reaction Ir(MeCp)(chd)* + H* → Ir(chd)* + MeCpH* on Ir(100), MeCpH: 1-methylcyclopentadiene, chd: 1,3-cyclohexadiene
functional: harmonic transition-state theory on r²SCAN+rVV10//rev-vdW-DF2
remark: the same calculation in rev-vdW-DF2 missed its lab check on barriers; an adsorbate's ring lies on the surface, and has nearly left its metal; the saddle is only one stage's, and another may be higher; the barrier may be far too high, as the path may not begin at the reactant's lowest pose; DFT didn't follow the whole path
log10 of the forward rate coefficient in s⁻¹ per surface site at 200 °C, for unit coverages of the reactants: -0.5
log10 of the forward rate coefficient in s⁻¹ per surface site at 300 °C, for unit coverages of the reactants: 1.9
log10 of the forward rate coefficient in s⁻¹ per surface site at 400 °C, for unit coverages of the reactants: 3.6